First-principles data

At the r2SCAN meta-GGA level, a (11-20) slab of ZnPtSrBa (R3m) (6.7-Å-thick slab) shows a mean nearest-neighbor separation of 2.821 Å, an extent of the slab's atomic coordinates along the surface normal of 4.692 Å and a shortest nearest-neighbor distance of 2.453 Å.